r²SCAN+rVV10 gives butanethiol adsorbed on β-Si3N4(0001) with 6.0 Si-H and 6.0 NH per nm² (1.50 nm² cell) (remark: not checked against measurements) a molecular adsorption energy (negative if bound) of -0.56 eV.
PBEsol ΔSCF on r²SCAN+rVV10 geometries predicts that a C atom (bonded to 3 H and N; one of 3 alike) of intact adsorbed NMe3 on clean RuAl(110) slab (areal coverage of 1.00 per square nanometer) (remark: its lab check passed, but had no case like this) has a core-level C 1s binding energy (from the Fermi level, calibrated to one measured line) of 285.68 eV.
harmonic transition-state theory on rev-vdW-DF2 gives loss of H from cyclo[C(CH(CH3)2)CH2CH2CH(CH3)CH2CH2]* to the surface, giving cyclo[C(CH(CH3)2)CH2CH2CH(CH3)CH2CH]* + H*, on Ru(0001) (remark: this method missed its lab check on barriers) a log10 of the forward rate constant in s⁻¹ (200 °C) of 7.9, a log10 of the forward rate constant in s⁻¹ (300 °C) of 8.9, a log10 of the forward rate constant in s⁻¹ (400 °C) of 9.5 and a log10 of the backward rate constant in s⁻¹ (300 °C, per site at unit coverages) of 0.4.
rev-vdW-DF2 predicts that gaseous Al2(C5H10N)2H4 (C5H10N has SMILES C1CC[N-]CC1) (from the crystal with space group P21/c, 2 formula units per primitive cell) has a dipole moment of 0.00 D, a lowest harmonic wavenumber of 11 cm-1 and a mean Al-N bond length of 1.974 Å.
r²SCAN+rVV10 predicts that wurtzite AlN with Sc on 8.33% of the cation sites (stress-free, one quasi-random Al44Sc4N48 cell) has a density of 3.310 g/cm³, an effective polar phonon frequency (perpendicular to c) of 661 cm-1 and an effective polar phonon frequency (along c) of 588 cm-1.
r2SCAN gives a single H2 molecule in an interstitial position in amorphous InGaZnO4 cooled from the melt at 270 K/ps (remark: a learned potential made the glass; not checked against measurements) a standard deviation over sites beside voids of the lowest single-hop barrier (charge 0, H2 moves to another place) of 0.46 eV and a standard deviation over sites beside voids of the lowest single-hop barrier (charge 0, from H2 to one H on metal and a hydroxyl) of 0.16 eV.
rev-vdW-DF2 predicts that the reaction Mo((CH3)3CN)2Cl2* → Mo((CH3)3CN)Cl2* + (CH3)3CN* on Mo(110) (remark: this method missed its lab check; the barrier may be far too high, as the path may not begin at the reactant's lowest pose; it probably has a faster way to split; further bonds break past the saddle) has an activation barrier from the adsorbed reactant of 0.43 eV and an energy of the transition state relative to the gas-phase reactant of -5.10 eV.
r²SCAN-D4//ωB97X-D3(BJ) predicts that the post-reactive complex for MoO2F2 + AlCl3 → MoO2ClF + AlCl2F (ligand exchange, gas phase) (total electron spin 0) (remark: not checked against measurements) has an enthalpy at 298 K relative to the separated reactants of -137.9 kJ/mol.